Computed values

Formula  Symmetry  Functional  Result
tetragonal Pd5SbP  P4/mmm  r²SCAN  average Pd Bader charge -0.11 e; average Sb Bader charge 0.50 e; average P Bader charge 0.06 e
triclinic C9H11Cl3N2O5  P-1  r2SCAN+rVV10  average C Bader charge 0.31 e; average H Bader charge 0.30 e; average O Bader charge -0.95 e; average N Bader charge -0.43 e; average Cl Bader charge -0.16 e
K6SrO4  P63mc  r²SCAN  mn* parallel to the (001) plane 0.57 m_0; electron effective mass me* along the c direction 0.51 m_0
Tl3ScF6  Fm-3m  r²SCAN  6s orbital population per Tl atom (occupied states) 1.8; barycentre of the filled part of the Tl 6s band referenced to the valence band edge Ev -3.23 eV; 6p orbital population per Tl atom (occupied states) 0.4; barycentre of the filled part of the Tl 6p band referenced to the valence band edge Ev -3.82 eV; 3d orbital population per Sc atom (occupied states) 1.1; barycentre of the filled part of the Sc 3d band referenced to the valence band edge Ev -3.98 eV